First-principles data

ωB97M-V//r²SCAN+rVV10 predicts that the reaction MeOH → OMe* + H* (dissociative adsorption) on bare WO₃(001) in the monoclinic phase (1.08 nm² cell) (remark: r2SCAN+rVV10 missed its lab check on barriers; the saddle may be that of another motion) has an Ea from the adsorbed state of 1.27 eV, a transition-state energy relative to the separated reactants of -0.05 eV and a reverse activation barrier Ea(rev) of 0.03 eV. DFT-HSE06 predicts that C on S's site next to C on S's site in 2H-MoS2 in P63/mmc (2H polytype, at the measured lattice, charge -1, D3h symmetry, local vibrational mode: the highest of 5, shared by the defect's C and C) has a wave number within the harmonic approximation of 739 1/cm. transition-state theory on PBEsol with r²SCAN+rVV10's prefactor gives a lone Pd adatom on stepped Au(111) at the B step (triangular microfacet) (remark: the same calculation in r2SCAN+rVV10 missed its lab check on barriers) an intralayer hop rate per path on the terrace, 25 °C of 3.9e+10 s⁻¹ and an intralayer hop rate per path on the terrace, 100 °C of 8.8e+10 s⁻¹. DFT-r2SCAN gives an In atom (bonded to 6 O; 3.32 Å from the defect) at an O vacancy with one H 2.1 Å away (charge -1; as H on metal; the missing O was bonded to 3 In; the metals nearest to the vacant site are In at 1.7 Å, In at 1.8 Å, In at 2.2 Å, In at 3.6 Å and In at 3.9 Å) in amorphous ternary oxide containing indium and zinc in a mole ratio of 5 to 1 (remark: such values missed their lab check, which had only other elements; a learned potential made the glass; the structure isn't a minimum in HSE06; metals trap two of the electrons, and in HSE06 such forms are almost never as stable as charge +1) a nuclear quadrupole interaction constant C_Q(¹¹⁵In) of 279 MHz and a quadrupole asymmetry parameter η of 0.88. r²SCAN+rVV10 predicts that the etch step Br2(g) → Br (on a further Ge) + Br (on the site's own Ge), with the surface's Ge-Ge and Ge-Ge (the named bond) parted (the first reaction of Br2 near the Ge-Ge back bond of (*Ge)2GeBr2; once the site has reacted with 1 HBr) on Ge(111) covered by 1 ML H (one per top Ge atom) (1.25 nm² cell) has a ZPE(TS) − ZPE(adsorbed state) of -0.02 eV, a ΔZPE of the transition state relative to the separated reactants of -0.01 eV, a zero-point correction to the adsorption energy before reaction of 0.01 eV and a ΔZPE of reaction (separated reactants → product) of 0.01 eV. rev-vdW-DF2 gives the Ta(CH₃)₃Cl₂* + H* → Ta(CH₃)₂Cl₂* + CH₄* step on Al-terminated Al₃Ta(110) bearing a H precoverage of 17.2 atoms per nm² (1.4 nm² cell) (remark: the barrier may be too high, as the path starts above the reactants' lowest state; the surface itself rearranges; the layer rearranges into a higher form than its reference, and a lower one may exist; the search may have missed a lower arrangement of the layer; may include a further rebuilding of the surface) a stretched Ta-C bond length in the TS geometry (bond breaking) of 2.31 Å, a C-H separation at the saddle point for the nascent bond of 1.43 Å, an absolute value of the transition-state imaginary frequency, frozen slab of 1092 1/cm, a net Bader charge of the adsorbate at the transition state of -0.14 e and a zero-point energy contribution to the forward activation barrier of -0.03 eV. DFT-HSE06 gives interstitial Ta in alpha-Al2O3 in R-3c (charge +2, spin 1/2, about Ci symmetry, nucleus: Al with 6 O at 1.80 to 2.01 Å, 2.9 Å from the atom with the most spin, mean of 2 alike) (remark: this charge is never the stable one; the isotropic part lacks core polarization) a smallest-magnitude principal value of the ²⁷Al hyperfine tensor of 8.21 MHz, an intermediate-magnitude principal value of the ²⁷Al hyperfine tensor of 8.46 MHz and a largest-magnitude principal value of the ²⁷Al hyperfine tensor of 10.1 MHz. PBEsol on r²SCAN geometries gives Mo_i in a-SiCN:H ([H] = 21 at.%) (charge +2, Fermi level at mid-gap, mean over cells' lowest sites) (remark: not checked against measurements; the glass is a bond-switching model; the guest binds to a flaw of the glass in some cells; the glass settled further in some cells) an E_sol (ref. bulk Mo) of 3.49 eV and an E_sol vs. isolated Mo atom of -3.63 eV. DFT-r2SCAN predicts that an In atom (neighbours O at 2.04, 2.15, 2.16, 2.21 and 2.24 Å; nearest metal Zn at 3.15 Å; 2.49 Å from the defect) at an O vacancy (charge +2; the missing O was bonded to 3 In and 1 Zn; nearest metals Zn at 2.0 Å, In at 2.4 Å, In at 2.5 Å, In at 2.6 Å and In at 3.3 Å) in amorphous ternary oxide containing indium and zinc in a mole ratio of 2 to 1 (remark: such values missed their lab check, which had only other elements; a learned potential made the glass) has a nuclear quadrupole interaction constant C_Q(¹¹⁵In) of -172 MHz and a quadrupole asymmetry parameter η of 0.35. r²SCAN+rVV10 predicts that the band of the antisymmetric B-H stretch of BH2 bonded to two Ge (one mode per cell) at the reacting site after the step B2H6(g) → BH3* + BH3(g) (at two bonded surface atoms (bare Ge and bare Ge)) on otherwise H-covered Si(110) (1.3 nm² cell) (remark: the product may have lower forms) has a wave number (harmonic) of 2658 1/cm, a fundamental frequency in the Morse oscillator model of 2556 1/cm and a ν̃_harm with H replaced by ²H of 1992 1/cm. TASK on r²SCAN geometries predicts that InN (space group P6_3mc) doped with 4.5×10²⁰ cm⁻³ of C replacing 1.39% of the In atoms (periodic array of neutral dopants, at the undoped r2SCAN lattice, site symmetry m, no spin-orbit coupling) (remark: not checked against measurements) has a Fermi level relative to the conduction band minimum of 1.138 eV. r²SCAN+rVV10//rev-vdW-DF2 predicts that CCHCC adsorbed on the Al/Cu-terminated (101) surface of θ-CuAl₂ (remark: the same calculation in rev-vdW-DF2 missed its lab check) has an E_f (vs. CH₄(g), H₂(g)) of 7.86 eV. r²SCAN+rVV10 predicts that the etch step H(g) → H (on the site's neighbour N), with none of the surface's bonds parted (the first reaction of H• near the Si-N back bond (to *NH) of (*N)2(*NH)SiF) on amorphous Si3N4 with 4.3 F and 4.3 NH per nm² (near the site: one N that starts bonded to H at 1.01, Si at 1.69 and Si at 1.71 Å, 1.16 nm² cell) (remark: one patch of a glass that a learned potential made; one site of one small amorphous model; the surface is metastable, as it has a lower form) has a Hirshfeld charge at the saddle point on the H atom taking part in the reaction of -0.01 e. r²SCAN with a full core hole predicts that an O atom (neighbours In at 2.06 Å (which has 5 O), In at 2.07 Å (5 O), In at 2.07 Å (6 O); 2.51 Å from the defect) at an O vacancy (charge 0; the missing O was bonded to 4 In; nearest metals In at 1.9 Å, In at 2.0 Å, In at 2.4 Å, In at 2.5 Å and In at 3.6 Å) in glassy In₂O₃ (1 eV broadening, energy scale calibrated to ZnO's measured peak) (remark: not checked against measurements; a learned potential made the glass; it may ionize in a larger cell) has an O K-edge XAS peak cross-section (1st of 4 peaks) of 0.86 Mb, a X-ray absorption cross-section σ at the 2nd of 4 O K-edge peaks of 0.76 Mb, an absolute height of the 3rd of 4 oxygen K-edge absorption peaks of 0.72 Mb and a photoabsorption cross-section σ at O K-edge peak 4 of 4 of 0.34 Mb. r²SCAN+rVV10 gives a gain peak (mostly the bend of OH bonded to Mg and Si) in the infrared difference spectrum (after less before, reacting groups only, field normal to the surface, 20 cm-1 line width) of the step Mg-O-H* + Hf(NMe2)4 → Mg-O-Hf(NMe2)3* + HNMe2 (earlier: MgCp2 binds at O-H and loses Cp as CpH, then H2O replaces the grafted group's Cp with OH, releasing CpH) on OH-terminated α-cristobalite SiO₂(101) with 4.9 single Si-OH groups per nm² (1.6 nm² cell) (remark: such values missed their lab check in r2SCAN+rVV10; other bonds also changed, which the equation doesn't show; the product may have lower forms) a wave number (harmonic) of 1032 1/cm. r²SCAN+rVV10 with HSE06 band edges gives Si on Se's site in rhombohedral Bi2Se3 in R-3m (on the 6c site with 3 Bi neighbours at a mean 2.85 Å) (remark: spin-orbit coupling matters here, and is left out; this method missed its lab check) a (+4/0) level relative to the valence band maximum of 0.48 eV and a (+4/0) level's depth below the conduction band minimum of 0.33 eV. DFT-HSE06 gives molybdenum in an interstitial position (Moᵢ) in inverse spinel Zn₂SnO₄ in P4₁22 (remark: a lower state may be missing; the guest may have taken a host atom's site; less sure for a partly filled d or f shell; the host's gap may be too narrow; this method missed its lab check) a (+4/+3) level relative to the valence band maximum of 1.80 eV and a (+4/+3) level's depth below the conduction band minimum of 1.51 eV. DFT-r2SCAN gives an O atom (bonded to 3 In and 1 Ga at 1.98 to 2.28 Å) in amorphous ternary oxide containing indium and gallium in a mole ratio of 3 to 1 (defect-free, quenched sample 5) (remark: such values missed their lab check; a learned potential made the glass; the sign means little, as η is near 1) a ¹⁷O C_Q of -1.56 MHz and a quadrupole asymmetry parameter η of 0.92. PBE0-D3(BJ)//ωB97X-D3(BJ) gives an intermediate of the gas-phase reaction Ru(EtCp)(dmpd) + Si(NH2)4 → Ru(dmpd)(NH2) + Si(NH2)3(cyclo[C(CH2CH3)CHCHCHCH]) (singlet, with both the old and the new bonds; second reactant: a molecular model of an amino group; surface modeled: silicon nitride; dmpd: 2,4-dimethylpentadienyl) (remark: not checked against measurements) an enthalpy relative to the separated reactants at 298 K of 153.5 kJ/mol. PBEsol on r²SCAN+rVV10 geometries gives a freestanding ZrO₂ membrane with (001) faces and 6 cation layers, derived from the antipolar orthorhombic Pbca polymorph (indexed on a 10.1 × 5.3 × 5.1 Å cell, at -1.5% biaxial strain, bare) (remark: not checked against measurements; it may have no barrier to the lower form; only metastable) a surface energy σ (mean of both faces, relative to the equally strained crystal) of 1.70 J m⁻², an energy relative to the unstrained bulk monoclinic (P21/c) phase of 510.2 meV per cation and an absolute value of the vacuum-level discontinuity across the film of 0.00 eV. r²SCAN on HSE06 geometries predicts that titanium incorporated on the boron sublattice (Ti(B)) in c-BN (charge 0, spin 1/2, about D2d symmetry, nucleus: Ti with 4 N at 1.85 Å, part of the defect and with the most spin) has a Voronoi spin population of the atom of 0.831 electrons. rev-vdW-DF2 predicts that the reaction Rh(C2H4)(Cp)* → Rh(Cp)* + C2H4* on Rh(100) (remark: this method puts whole depositions too far uphill; a bond is so stretched that an adsorbate may be little more than its pieces; a pose with a barely broken bond is lower) has a reaction energy with each species adsorbed separately of 0.23 eV. DFT-r2SCAN gives the titanium silicide TiSi₂ in P6₂22 (C40 structure, in shear on (0001) along [-12-10], other stresses relaxed) (remark: not checked against measurements; in r2SCAN an instability sets in before the peak) an engineering shear strain γm corresponding to the stress maximum of 27 %. optB88-vdW//rev-vdW-DF2 predicts that the bond-breaking step Ru(CH₂CHCHCH₂)(CO)₃* → Ru(CH₂CHCHCH)(CO)₃* + hydrogen adatom on ruthenium (0001) with a preadsorbed CO density of 7.5 nm⁻² (1.59 nm² cell) (remark: the same calculation in rev-vdW-DF2 missed its lab check on clean surfaces' barriers; it binds differently on the clean surface) has a transition-state destabilization relative to the clean surface, both energies referenced to the gas (positive = less stable) of 1.80 eV.